{"formula": "Ge1 Sc4 Te7", "sg": "P-3m1, no. 164", "xc": "DFT (LDA)", "cell volume per atom [A^3/atom]": 27.1}
{"formula": "Ba1 Ca1 O6 Zr2", "sg": "P4/mmm, no. 123", "xc": "WC", "remark": "doubtful: it includes the strain energy of another functional's geometry", "heat of formation [eV atom⁻¹]": -3.31}
{"formula": "C1 Si1 Ta2", "sg": "Pmc21, no. 26", "xc": "optB88-vdW", "DOS within ~0.2 eV of E_F [states/eV per atom]": 0.332}
{"formula": "Na2CO3 (disodium carbonate)", "sg": "C2/m, no. 12", "xc": "DFT-PBE", "remark": "doubtful", "directional harmonic mean hole mass ⟨1/m_h*⟩⁻¹ [m_e]": 3.175}
{"formula": "As4 Cd1 S1 Y4", "sg": "R3m, no. 160", "case": "+2% uniaxial deformation along [0001]", "xc": "DFT-PBE", "electron band mass [m_e]": 0.35}
{"formula": "Cd1 Pb1 S2", "sg": "P4/mmm, no. 123", "xc": "LDA (VWN)", "DOS within ~0.2 eV of E_F [states/eV per atom]": 0.147}
{"formula": "MgO (magnesium monoxide)", "sg": "R-3m, no. 166", "xc": "revPBE", "calculated energy band gap [eV]": 4.27, "experimental value": "MgO (phase not stated): band gap = 7.8 eV (bulk value, approximate)"}
{"formula": "Mg2 Pb3 Se5", "sg": "I4/mmm, no. 139", "case": "uniaxial [100] strain of +1.6%, laterally clamped", "xc": "PET-OMat-S (machine-learned potential)", "strain energy [meV/atom]": 1.622, "uniaxial stress σ (positive in tension) [GPa]": 1.190}
{"formula": "Hf5Ti3N8", "sg": "C2/m", "case": "+3.6% shear strain between [010] and [001]", "xc": "DFT-PBEsol", "average distance from each atom to its closest neighbor [Å]": 2.161, "min. Ti–1NN distance [Å]": 2.146, "distance from Ti to its farthest first-shell neighbor [Å]": 2.211}
{"formula": "Fe1 Ni1", "sg": "R-3m, no. 166", "xc": "DFT-PBE", "remark": "doubtful: it includes the strain energy of another functional's geometry", "heat of formation [eV atom⁻¹]": 0.03}
{"formula": "AlBNAs", "sg": "P-6m2", "xc": "PBE+D3(BJ)", "remark": "without LO-TO splitting", "top zone-centre optical mode [cm^-1]": 953}
{"formula": "Pb2 S3 Se1 Zn2", "sg": "P3m1, no. 156", "xc": "DFT-PBEsol", "electron band mass [m_e]": 0.64}
{"formula": "InGaPSb", "sg": "Pmm2", "case": "on the lattice of InGaAsSb", "xc": "PET-OMAD-S (machine-learned potential)", "bulk elastic modulus [GPa]": 42}
{"formula": "KN3 (potassium azide)", "sg": "P4/mmm, no. 123", "xc": "DFT (r2SCAN)", "directional harmonic mean hole mass ⟨1/m_h*⟩⁻¹ [m_e]": 1.961}
{"formula": "C1 N2 Ta6", "sg": "P312, no. 149", "xc": "DFT (r2SCAN)", "remark": "doubtful: it includes the strain energy of another functional's geometry", "heat of formation [eV atom⁻¹]": -0.94}
{"formula": "In3 O6 Sc1", "sg": "P-3m1, no. 164", "xc": "MACE-MPA-0 (machine-learned potential)", "C44 [GPa]": 61.11, "ν_VRH": 0.347, "longitudinal wave velocity of the polycrystalline aggregate [km/s]": 6.021, "polycrystalline transverse sound velocity [km/s]": 2.911, "Debye temperature (elastic) [K]": 407.2}